With r²SCAN, we obtain for an O atom (bonded to 1 In and 3 Zn; 3.12 Å from the defect) at an O vacancy holding two H (charge 0; as two H on metals; the missing O was bonded to 4 Zn; nearest metals Zn at 1.9 Å, Zn at 1.9 Å, Zn at 1.9 Å, Zn at 2.2 Å and Ga at 3.5 Å) in amorphous mixed oxide of indium, gallium and zinc in the atomic proportions 5:1:6 (remark: not checked against measurements; a learned potential made the glass; with the core hole its sign may differ) an initial-state O 1s core-level shift (CLS) from the mean O binding energy in the defect-free film of 0.04 eV and an O 1s BE shift (initial state only, same atom, defective minus pristine) of -0.08 eV. With HISS, we obtain for C on O's site next to interstitial H in HfZrO4 (Pc) (on the O site with 1 Hf + 2 Zr neighbours at a mean 2.11 Å, net spin 0 μB at charge +1 and 1 μB at charge 0) (remark: a lower electronic state was found; one charge is never the lowest (negative U); one vibration describes it poorly; such values missed their lab check) a mean number of phonons emitted (Huang–Rhys factor) on relaxing in charge state +1 from the charge 0 geometry of 39, an effective phonon energy at charge +1, +1/0 configuration coordinate of 70 meV and an effective phonon energy at charge 0, +1/0 configuration coordinate of 39 meV. Calculations on a near-interface Si dangling bond with two Si and one Ge back-bonds at SiO₂ on Si-strained Si₀.₇₅Ge₀.₂₅(110) (0.8 Å into the Si0.75Ge0.25 from interface 2, total charge +1, reaction: Si-H + H in a bond of the channel → bare Si + H2) with r2SCAN + harmonic transition-state theory (remark: one path at one site in one model; only H's modes are counted; no tunnelling; the same calculation in HSE06 missed its lab check) yield a hydrogen-to-deuterium isotope effect on the backward reaction rate at 125 °C of 2.7 and a hydrogen-to-deuterium isotope effect on the backward reaction rate at 400 °C of 2.2. With HSE, we obtain for migration of the S_Si–V_Si pair in 4H-SiC (P6₃mc, no. 186) (path: the lowest for long-range travel within one plane, charge +1) (remark: a rival form or path lies close; not checked against measurements) a migration volume (positive if pressure raises the barrier) of 8.0 Å³. Calculations on the C11b MoSi2(110) / 4 atomic planes of bcc W(110) / C11b MoSi2(110) junction (bottom layer first, near-coincidence cell with 4, 10 and 4 surface unit cells, strain no more than 0.7%, twist angles between neighbouring crystals' close-packed directions θ_1 = 4°, θ_2 = 4°) with RPBE (remark: the same calculation in r2SCAN missed its lab check; an idealized interface) yield a W_a(W/top MoSi₂) of 3.94 J m⁻². Calculations on a 2-atom aluminum nucleus on the clean TiC(100) surface (lowest-energy 2D structure, lying flat) with r2SCAN+rVV10 yield a minimum intra-cluster Al-Al bond length of 2.58 Å, a closest contact with a surface C atom of 1.95 Å, a Hirshfeld net spin population N↑ − N↓ of the cluster of 1.4 μ_B and an E_adh (vs. isolated cluster at its as-adsorbed geometry, positive if bound) of 4.59 eV. With HSE06 on r2SCAN geometries, we obtain for a Zn atom (bonded to 5 O at 1.98 to 2.49 Å) in amorphous indium zinc oxide with an atomic In:Zn ratio of 5:1 (quenched structure 7, no defects) (remark: such values missed their lab check; a learned potential made the glass) a QCC C_Q for Zn-67 of -17.3 MHz. With binary-encounter-Bethe (BEB) theory on Hartree-Fock orbitals with an ωB97M-V threshold, we obtain for gaseous AsOI (name: iodooxoarsenic) (remark: not checked against measurements) an electron-impact TICS at 10 eV of 0.0110 Å².